Calculated properties

amorphous In-Ga-Zn oxide (In:Ga:Zn = 1:3:6), O atom (bonded to 1 Ga and 2 Zn; 3.21 Å from the defect) at interstitial H (charge +1; as a hydroxyl; nearest metals Zn at 2.3 Å, Ga at 2.5 Å, Ga at 2.6 Å, Zn at 2.7 Å and Ga at 3.1 Å) | HSE06 on r2SCAN geometries (remark: such values missed their lab check; a learned potential made the glass) | NQCC C_Q for ¹⁷O -4.78 MHz
MoP (P-6m2), La diffusing by the vacancy mechanism, Mo-site substitutional–vacancy pair, vacancy also on the Mo site | optB86b-vdW on r2SCAN geometries (remark: not checked against measurements; a structure wasn't relaxed in its final electronic state; a saddle isn't fully relaxed; an upper bound; activation energies built on it missed their lab check) | activation energy for migration within the (001) plane 3.97 eV | upper limit on the migration energy for diffusion in all three dimensions 5.50 eV | highest transition-state energy among the impurity hops, referenced to the ground-state impurity–vacancy complex 1.23 eV
MoSi2 deposited by thermal ALD (MoBr4 pulse, then SiHCl3 pulse, then H2 pulse) on Mo/Si-terminated tetragonal MoSi2(110), doses: 10 Pa for 2 s then 100 Pa for 10 s then 100 Pa for 10 s, with 5 s purges | a mean-field microkinetic model on optB88-vdW//rev-vdW-DF2 (worse than guessing on published processes) (remark: this model missed its lab check; growth from the precursor alone may be false; some by-products' volatility is assumed; self-limited growth) | net Mo deposition per ALD cycle at 200 °C 2.0 atoms/nm² | net Si deposition per ALD cycle at 200 °C 4.0 atoms/nm² | net Mo deposition per ALD cycle at 300 °C 12 atoms/nm² | net Si deposition per ALD cycle at 300 °C 24 atoms/nm²
first transition state in the aqueous cleavage of the Si-Br bond of Si(SiH3)3-Br (a cluster model of silicon after a halogen's etch) by acid hydrolysis with H3O⁺, 6 further explicit waters, etchant at 1 mol/L, associative path; at this point: Si-O forms and 2 H transfers | ωB97M-V/SMD//B3LYP-D4 | Wiberg bond index (WBI) for the Si-Br bond to the departing group 0.81 | intrinsic atomic orbital partial charge on the central silicon atom 0.15 e | IAO charge q(Br) of the leaving atom -0.35 e | Wiberg bond order of the Si–O bond being formed 0.04
isolated Au atom adsorbed on the basal plane of single-layer 1T-ZrS2 | transition-state theory on rev-vdW-DF2 with r2SCAN+rVV10's prefactor (remark: the same calculation in r2SCAN+rVV10 missed its lab check on barriers) | surface-diffusion hop rate per path, lowest-barrier direction, 25 °C 1.3e+08 s⁻¹ | surface-diffusion hop rate per path, lowest-barrier direction, 100 °C 9e+08 s⁻¹ | surface-diffusion hop rate per path, lowest-barrier direction, 250 °C 8e+09 s⁻¹ | surface-diffusion hop rate per path, lowest-barrier direction, 400 °C 2.7e+10 s⁻¹
one Cl atom on free-standing monolayer 1H-MoS2 with O in place of one S of the upper face, where it lands from below | rev-vdW-DF2 on r2SCAN+rVV10 geometries | total magnetic moment μ_tot (spin contribution) 1 Bohr magnetons
an extra Sc atom in porous organosilicate glass (SiCOH) with two methyl groups to three Si, charge +1, mean over cells | r2SCAN meta-GGA (remark: the glass is a bond-switching model) | Bader charge of Sc in the initial-state minimum before the hop 2.04 e | total spin moment at the initial state (IS) of the hop 0.0 Bohr magnetons | nearest-neighbour distance of Sc in the initial state of migration 1.90 Å | deformation energy of the glass, initial site of the hop 8.75 eV
the gas-phase ligand exchange CuCl + Si(CH3)3(N(CH3)2) → Cu(N(CH3)2) + SiCl(CH3)3 | collision-limit rate theory on PW6B95-D3(BJ)//ωB97X-D3(BJ) (remark: not checked against measurements; no saddle was found, and the real rate may be far lower; the pair may be trapped as a complex) | log10 rate constant (upper bound, cm3 molecule-1 s-1, 100 °C, high-P limit) -21.4 | log10 rate constant (upper bound, cm3 molecule-1 s-1, 200 °C, high-P limit) -18.7 | log10 rate constant (upper bound, cm3 molecule-1 s-1, 300 °C, high-P limit) -16.9 | log10 rate constant (upper bound, cm3 molecule-1 s-1, 400 °C, high-P limit) -15.6
a-InZnO (In:Zn = 1:5), Zn atom (bonded to 5 O; 3.75 Å from the defect) at an O vacancy (charge 0; the missing O was bonded to 1 In and 3 Zn; nearest metals Zn at 1.7 Å, Zn at 1.9 Å, Zn at 2.0 Å, In at 2.6 Å and Zn at 3.1 Å) | r2SCAN meta-GGA (remark: such values missed their lab check; a learned potential made the glass; it may ionize in a larger cell) | zinc-67 quadrupolar coupling C_Q -21.0 MHz | electric field gradient asymmetry parameter 0.37
SiO2 on InGaZnO4 (both amorphous), Ga atom (bonded to 5 O at 1.87 to 2.07 Å; bonded to the added O; 2.9 Å into the amorphous InGaZnO4 from the interface) at interstitial O (charge -2; 4.4 Å into the amorphous InGaZnO4 from the interface) in a stack | r2SCAN ΔSCF on HSE06 geometries (remark: atoms' shifts narrowly missed their lab check; one small model of the interface; atoms move off their sites) | E_B − ⟨E_B⟩ for Ga 2p (average taken inside the amorphous InGaZnO4 without the defect) -0.94 eV
bare (0001) face of beta-Si3N4, N atom (bonded to 2 C and W, and to Si of the surface; one of 2 alike) of intact adsorbed W(NtBu)2(NMe2)2, adsorbate coverage of 0.67 per nm² | r2SCAN on r2SCAN+rVV10 geometries (remark: the surface is metastable, as it has a lower form; partly dissociated, with a bond stretched by over 18%) | N Bader charge (ground state) -1.43 e | Bader charge of N with the core hole (hole charge included) -1.31 e | increase in the adsorbate's Bader electron population with the core hole (an overestimate of the charge transfer) 0.24 | highest minus lowest initial-state N 1s core-level shift (CLS) among like atoms 0.29 eV
SiC (P63mc), Be substituting for Si at the 90° Si-core basal Shockley partial, 4H polytype, Burgers vector 1/3⟨1-100⟩, line along ⟨11-20⟩, glide plane (0001), core structure: glide set, with the double-period reconstruction, one defect per 12.3 Å of line | r2SCAN meta-GGA | d_NN(Be) at the dislocation core, q = 0 1.75 Å | Löwdin atomic charge of Be at the dislocation core (defect charge state 0) 1.49 e | separation between the most favourable binding site and the centre of the dislocation core in charge state 0 0.7 Å | excess Voronoi volume of its most stable site in the clean dislocation core, for charge state 0 11.0 %
amorphous In-Ga-Zn oxide (In:Ga:Zn = 3:1:2), In atom (bonded to 6 O; 2.49 Å from the defect) at interstitial H (charge +1; as a hydroxyl; nearest metals In at 2.5 Å, Ga at 2.5 Å, In at 2.6 Å, In at 2.7 Å and Zn at 2.8 Å) | HSE06 on r2SCAN geometries (remark: such values missed their lab check, which had only other elements; a learned potential made the glass) | C_Q(¹¹⁵In) -199 MHz
excess Ir atom in non-crystalline Y2Si2O7, total charge -1, E_F halfway between the band edges, sample mean over cells with the metal at each cell's lowest-energy site | DD-PBE0 on r2SCAN geometries (remark: not checked against measurements; a learned potential made the glass; the glass settled further in some cells) | solution energy referenced to the isolated Ir atom -1.32 eV
reaction Cu(hfac)(vtms)* → Cu(vtms)* + hfac* on Al/Cu-terminated η2-CuAl(001) (axes b < c < a), hfac: hexafluoroacetylacetonate, vtms: vinyltrimethylsilane, SiC5H12 | rev-vdW-DF2 (remark: it probably has a faster way to split) | TS Cu···O distance (bond cleavage) 3.20 Å | rigid-slab imaginary frequency at the first-order saddle point, given as a positive number 32 cm-1 | net atomic Bader charges summed over the adsorbate in the transition state -2.34 e | zero-point vibrational energy correction to the forward reaction barrier -0.01 eV
2H-MoSe2 (P63/mmc) with Ti on 4.17% of the Mo sites (6.7×10²⁰ cm⁻³), bulk layered crystal, periodic array of neutral dopants, at the undoped r2SCAN+rVV10 lattice, no spin-orbit coupling | HSE06 on r2SCAN+rVV10 geometries (remark: not checked against measurements; its carriers are neither clearly free nor bound) | theoretical gap between occupied and unoccupied bands of the doped supercell at the sampled k-points 0.169 eV
initially bare amorphous HfO2, then modified (O replaced by 2 F: 0.8 per nm²), recoil ejection of HfF from the surface, kick along the outward normal to the group HfF as a whole with ligands that it shared with its neighbours, which has 5 Hf-O and 1 F-Hf bonds to the surface and whose Hf lies 1.08 Å below the highest atom, 1.19 nm² cell at 0 K, one trajectory after a recoil of 20.49 eV, the departing fragment being the kicked atoms with any ligands that hung on them, less any that have broken away | r2SCAN molecular dynamics (remark: a learned potential made the glass) | restoring force on the departing fragment at 108.02 fs 3.31 eV/Å | restoring force on the departing fragment at 136.25 fs -0.13 eV/Å | restoring force on the departing fragment at 163.72 fs 0.65 eV/Å | restoring force on the departing fragment at 194.13 fs 4.55 eV/Å | restoring force on the departing fragment at 233.54 fs 2.29 eV/Å
amorphous In-Ga-Zn-O (In:Ga:Zn = 2:3:1), Zn atom (bonded to 4 O; 2.35 Å from the defect) at interstitial H (charge +1; as a hydroxyl; nearest metals Zn at 2.3 Å, Ga at 2.6 Å, In at 2.6 Å, In at 2.7 Å and Ga at 2.9 Å) | r2SCAN meta-GGA (remark: not checked against measurements; a learned potential made the glass; without the cell's charged background, about 0.2 eV higher per unit of positive charge; with the core hole its sign may differ) | initial-state ΔBE(Zn 1s) vs. the Zn mean in the defect-free film 0.26 eV | Zn 1s binding energy shift in the initial-state approximation, relative to the same atom without the defect 0.36 eV
amorphous In-Ga oxide (In:Ga = 2:1), Ga atom (neighbours O at 1.90, 1.97, 2.00, 2.00, 2.03 and 2.03 Å; nearest metal In at 2.87 Å), defect-free, quenched sample 3 | r2SCAN ΔSCF (remark: not checked against measurements; a learned potential made the glass) | ΔBE(Ga 2p) relative to the Ga mean in the defect-free film -0.67 eV
reaction Rh(CH2CHCHCH2)(Cp)* → Rh(CH2CHCHCH)(Cp)* + H* on Rh(111) | RPBE//rev-vdW-DF2 (remark: an adsorbate's ring lies on the surface, and has nearly left its metal; DFT didn't follow the whole path) | barrier height from the adsorbed reactant to the transition state 0.95 eV
one Cd atom on free-standing pristine monolayer GaSe | RPBE on r2SCAN+rVV10 geometries (remark: not checked against measurements) | through-sheet diffusion barrier from where the atom lands 2.48 eV
AlN, Li_Al-Y_Al, charge -1, spin 1/2, about Cs symmetry, nucleus: Al with 4 N at 1.84 to 1.91 Å, 1.84 Å from the atom with the most spin, mean of 2 alike | r2SCAN on HSE06 geometries | ²⁷Al quadrupolar coupling constant 4.77 MHz | net unpaired spin inside the atomic Voronoi polyhedron -0.003 electrons
NiAl (Pm-3m), Ir diffusing by the vacancy mechanism, Ni-site species + V_Ni pair, chemical-potential range cut off by elemental precipitation or spontaneous vacancies, stability against other compounds not imposed | optB86b-vdW on r2SCAN geometries (remark: the same calculation in r2SCAN missed its lab check; diffusion in real samples may be far faster) | E_a for diffusion, equilibrium c_v, Ni-rich 4.27 eV | E_a for diffusion, equilibrium c_v, Al-rich 3.21 eV
fluorine incorporated in place of oxygen in an amorphous oxide of In, Ga and Zn in the atomic ratio 5:1:3, O site, original bond lengths Ga–O 1.92 Å, Zn–O 2.14 Å, In–O 2.26 and 2.28 Å, E_F at the CBM, referenced to ½F2 and ½O2 | HSE06 (relaxed in HSE06) (remark: a learned potential made the glass; not checked against measurements; one site in one model) | E^f (q = +1) -1.00 eV
C (Fd-3m), Al_C-N_C, charge -1, spin 1/2, about Cs symmetry, nucleus: C with 3 C at 1.49 to 1.50 Å, with the most spin | HSE06 hybrid DFT | ¹³C hyperfine tensor eigenvalue with the smallest absolute value 130 MHz | A(¹³C) principal value (second largest in magnitude) 131 MHz | principal ¹³C hyperfine coupling constant of largest magnitude 319 MHz | part of the ¹³C hyperfine constant a_iso due to core-electron spin polarization -75.3 MHz
InP (F-43m), indium vacancy in the core of the 30° In-core Shockley partial, Burgers vector 1/6⟨112⟩, line along ⟨110⟩, glide plane (111), core structure: glide set, with its core atoms paired along the line, one defect per 16.7 Å of line | HSE06 on r2SCAN geometries (remark: the same calculation in r2SCAN missed its lab check in Si; the core shifts or is rebuilt, so it depends on the defects' spacing; includes the potential of a charged line, which depends on the cell; a neighbour fills the vacancy at the core or in the bulk) | E_b to the dislocation (q = +1, E_b > 0 attractive) 1.92 eV
AB-type Cu-on-Cu(111) thermal ALD (A = Cu(acac)2, B = H2O2), doses: 10 Pa for 2 s then 100 Pa for 10 s, with 5 s purges, acac: acetylacetonate | a mean-field microkinetic model on rev-vdW-DF2 (worse than guessing on published processes) (remark: this model missed its lab check; the precursor already loosens a ligand as it lands; the model has no sink for the precursor's carbon, so any that stays limits growth; saturation is unsure, as dense layers rebuild the surface; unlimited, CVD-like growth from an endless supply of gas, with solid C favoured) | net Cu deposition per ALD cycle at 400 °C 480 atoms/nm²
gaseous Se(vinyl)2, name: divinylselenium | binary-encounter-Bethe (BEB) theory on G0W0 levels//ωB97X-D3(BJ) (remark: not checked against measurements) | electron energy at which the ionization cross section peaks 66 eV
low-cristobalite SiO2(101) (single-silanol coverage: 4.9 nm⁻²), band of the symmetric C-H stretch of CH3 bonded to Al (2 modes per cell) at the reacting site after the step O-SiMe3* + AlMe3 → O-AlMe2* + SiMe4 (earlier: SiMe3(NMe2) binds at O-H and loses NMe2 as HNMe2), 1.6 nm² supercell | GGA-PBEsol (remark: the product may have lower forms) | average length of the stretching bonds 1.107 Å
Σ7 (321) symmetric tilt boundary about [-111] in CsCl-type RuAl with manganese in place of ruthenium, GB solute coverage = 3.0 atoms nm⁻² | DFT-LDA | magnetic moment at the Mn solute site 2.67 Bohr magnetons
scandium atom replacing hafnium in a free-standing 1T-HfS2 monolayer | dielectric-dependent range-separated hybrid r2SCAN (remark: depends on the cell's size; such values missed their lab check) | transition level ε(0/+1) measured from the VBM 0.41 eV | transition level ε(0/+1) measured down from the CBM 2.65 eV | vacuum-referenced (+1/0) charge transition level -7.09 eV
polar o-phase of Hf0.5Zr0.5O2 (Pca2₁), (011) film, +1% biaxial strain, Hf16Zr16O64 SQS cell, homogeneous polarization switching via the tetragonal phase | DFT-LDA (remark: not checked against measurements) | ferroelectric switching energy barrier 63.9 meV per formula unit | P_s = ΔP/2 along the c axis 54.5 μC cm⁻²